Calculated properties

vdW-DF2 gives trigonal K2Nb3O9Rb [P3m1, no. 156] an E_f of -2.9 eV per atom.